Calculated properties

At the rev-vdW-DF2//r2SCAN+rVV10 level, bis(ethylcyclopentadienyl)ruthenium adsorbed on a full inhibitor layer of hexamethyldisilazane (bound by SiMe3(NHSiMe3) + H* → SiC3H9* + SiC3H11N; 0.7 per nm²) on methylated amorphous SiO2 with 2.8 × 10¹⁴ Si-CH3/cm² and 1.4 × 10¹⁴ OH/cm² (SiOCH model) (1.45 nm² supercell) (remark: not checked against measurements; one patch of a glass that a learned potential made; the slab may have a lower form) shows a non-dissociative adsorption energy (negative if bound) of -0.65 eV.